Computed values

Within PBEsol, CGe2Si2Zr (P3m1) is found to have a mean atomic volume of 16.3 Å³/atom.
Within PBE, CdZnTe2 (P-4m2) (-0.5% uniaxial strain along [100]) is found to have a computed smallest direct gap of 0.905 eV.
S2Se4Sn3 (P3m1) was studied in PBE+D3 (remark: doubtful: it includes the strain energy of another functional's geometry), where its E_form equals -0.35 eV per atom.
Within PBEsol, CdO6Sn2Zn (R3) (-2.25% biaxial strain in the (10-10) plane) is found to have a computed energy band gap of 1.22 eV.